Computed values

According to HSE06 on r²SCAN+rVV10 geometries, a free-standing (100) film of 6 cation layers cut from polar orthorhombic (Pca21) Hf0.5Zr0.5O2 (polar axis c, Hf and Zr in alternate planes, with 2 HCl taken up on each face per 26 Å² cell) (remark: not checked against measurements; sensitive to the arrangement of H) has a vacuum level step across the film (positive-polarization side minus negative-polarization side) of -0.25 eV and a change in ionization potential relative to the bare film (from the bulk VBM, averaged over both surfaces) of 0.94 eV. According to r²SCAN on r²SCAN+rVV10 geometries, an isolated slab with 8 metal-atom layers built from bulk ferroelectric Pca21 HfO2 in the (011) orientation (polar axis [001], coverage of 2 H2O per 37 Å² on each face, with 1 H⁺ per 37 Å² shifted from the positive face to the negative face) (remark: not checked against measurements; sensitive to the arrangement of H) has a vacuum level step across the film (positive-polarization side minus negative-polarization side) of 1.38 eV. At the r²SCAN+rVV10 level, an isolated slab with 5 metal-atom layers built from bulk ferroelectric Pca21 ZrO2 in the (111) orientation (ε_biaxial = -3%, 1 OH⁻(ads) on P+ and 1 H⁺(ads) on P− per cell of area 43 Å², polar axis ∥ [001]) (remark: not checked against measurements; sensitive to the arrangement of H) shows a vacuum level step across the film (positive-polarization side minus negative-polarization side) of -0.08 eV.